DFT results

TlAuPuSe$_{3}$ in #63 / r2SCAN+rVV10 / total magnetic moment per atom: 0.67 Bohr magnetons per atom
ZrTi$_{2}$Cu in #71 / r²SCAN / unsigned quadrupole coupling constant (QCC) of Ti: 9.69 MHz / highest-frequency Ti NQR line: 1.87 MHz / principal EFG component V$_{zz}$ at the Cu site: -0.84 ×10²¹ V/m² / electric field gradient asymmetry η at the copper nucleus: 0.33 / unsigned quadrupole coupling constant (QCC) of Cu: 4.47 MHz / highest-frequency Cu NQR line: 2.28 MHz
CaPd2SiP in I4mm / r²SCAN / bulk elastic modulus: 121 GPa
Cu$_{5}$Au$_{4}$Zn in #12 / r²SCAN / Fermi-level density of states g(E$_{F}$) in the presence of SOC: 0.30 per eV per atom
Zr$_{5}$Mn$_{4}$Zn in #123 / r²SCAN / V/N: 18.9 Å³/atom
ReF$_{7}$ in #2 / r2SCAN+rVV10 / ΔH$_{f}$: -2.27 eV atom⁻¹
Y$_{8}$PtTe$_{4}$Se$_{3}$ in #166 / r2SCAN+rVV10 / Te 5p PDOS per atom integrated over occupied states: 4.6 / mean energy of the filled tellurium 5p states measured from the Fermi level: -4.18 eV / Se 4p PDOS per atom integrated over occupied states: 4.6 / mean energy of the filled selenium 4p states measured from the Fermi level: -5.05 eV
BaSr2Ag in Cmcm / r²SCAN / Ba 5p PDOS per atom integrated over occupied states: 6.0 / mean energy of the filled barium 5p states measured from the Fermi level: -14.67 eV / Ag 4d PDOS per atom integrated over occupied states: 9.9 / mean energy of the filled silver 4d states measured from the Fermi level: -4.99 eV
Hf3CrAl3Ge2 in P-62m / r²SCAN / mean Bader charge on hafnium atoms: 1.31 e / mean Bader charge on chromium atoms: -1.94 e / mean Bader charge on aluminum atoms: 0.90 e / mean Bader charge on germanium atoms: -2.34 e
Ag$_{4}$GeO$_{5}$ in #79 / r2SCAN shifted to the HSE06 gap / index of refraction at 589 nm for light polarized perpendicular to the c-axis: 0.79 / refractive index at 589 nm for light polarized along c: 2.21
Sr$_{3}$Pd$_{8}$In in #160 / r²SCAN / bare intraband plasma frequency ħω_p: 2.78 eV / lowest unscreened intraband plasma energy over electric-field directions: 2.49 eV / lowest plasmon excitation energy: 8.71 eV / localized surface plasmon resonance quality factor −ε$_{1}$/ε$_{2}$ at 633 nm: 0.36 / percentage of solar radiation absorbed by an opaque slab: 40 % / visible light transmittance of a 10 nm film: 28 %
Mg3HfFe8 in R3m / r²SCAN / d$_{NN}$(Fe–Fe): 2.46 angstrom / NN Hf–Fe separation: 2.89 angstrom / NN Mg–Fe separation: 2.89 angstrom